First-principles data

We ran DFT-PBE on ordered Cs₀.₂₅K₀.₇₅Cl [Im3̄m, No. 229] and found that its energy of formation is -1.89 eV per atom.
We ran DFT-HSE06 on Ag_Mg (site 3 of 3) in ordered Mg₀.₇₅Zn₀.₂₅F₂ [Pmmm, No. 47] (1 out of 9) and found that its calculated widest gap near the Fermi level is 3.794 eV, its calculated gap between filled and empty levels is 2.251 eV, its net spin moment of the cell is 1 μB and its largest spin moment on one atom is 0.689 μB.
We ran DFT-r2SCAN on Hg substituting for In in InFe3O6 [R3] (1 in 4) and found that its net spin moment of the cell is 19 μB and its largest spin moment on one atom is 4.033 μB.
When a sheet of InGaS2 [P63mc] (3 layers) is calculated with DFT (LDA), the calculated smallest direct gap is 0.978 eV.
When Sb_Bi (site 1 of 3) in nevskite (bismuth monoselenide) [P3̄m1, No. 164] (1 out of 18) is calculated with rev-vdW-DF2, the lattice constant a is 4.238 Å, the lattice constant c is 23.00 Å, the mean distance from the doped site to its 3 nearest neighbours is 2.966 Å and the change in volume per atom is -0.248 %.
When Ga₇AlSb₃As₅ [Pm, No. 6] is calculated with PET-MAD-S 1.6 (machine-learned potential), the energy of formation is -0.36 eV per atom.
We ran PBE+D3(BJ) on an atomically thin sheet of ordered WS₀.₅Se₁.₅ [Pmn2₁, No. 31] (1-layer-thick film) (remark: doubtful) and found that its ionization potential is 5.34 eV.
When Se substituting for P in Na2CuP [Cmcm] (1 in 8) is calculated with DFT-PBEsol, the lattice constant a is 8.642 Å, the lattice constant b is 6.876 Å, the lattice constant c is 5.202 Å, the mean distance from the doped site to its 2 nearest neighbours is 2.341 Å and the change in volume per atom is 0.398 %.
We ran DFT-PBE on an AlCu(101̄1) slab [R3̄m, No. 166] (9.6 Å slab) and found that its surface energy is 0.93 J/m².
We ran DFT (LDA) on an alpha-germanium monotelluride(112̄0) slab (8.4 Å slab) and found that its ionization potential is 5.10 eV.
We ran DFT-PBEsol on a VPtSi(110) slab [F4̄3m, No. 216] (6.1 Å slab) and found that its mean distance to the nearest neighbour is 2.430 Å, its distance between the film's outermost nuclei is 4.075 Å and its shortest distance between two atoms is 2.370 Å.
When a sheet of HfVS4 [P2/m] (1 layer) is calculated with PBE+D3(BJ), the density of states within about 0.2 eV of the Fermi level is 0.462 states/eV per atom, the spin polarisation near the Fermi level is 90.96 % and the largest spin moment on one atom is 1.031 μB.
We ran SCAN on ordered Cs₀.₇₅Rb₀.₂₅H [Pm3̄m, No. 221] (remark: doubtful: it includes the strain energy of another functional's geometry) and found that its energy of mixing from RbH and CsH in the Fm-3m structure is 9.379 meV/atom.
We ran DFT (LDA) on an atomically thin sheet of CuSn₃O₄ [Pmm2, No. 25] (2L) and found that its density of states within about 0.2 eV of the Fermi level is 0.225 states/eV per atom.
When V_Cs⁰ (site 2 of 3) in ordered CsCl₀.₆Br₀.₄ [Cmmm, No. 65] (30-site supercell) is calculated with DFT-PBEsol, the mean outward shift of the defect site's first shell of neighbours is 0.108 Å and the largest shift of a host atom is 0.276 Å.
We ran DFT (LDA) on Snᵢ⁰ in Sn₂SiGe₃ [P3m1, No. 156] (pure-element reservoirs, 24-atom supercell) and found that its defect formation energy is 2.92 eV.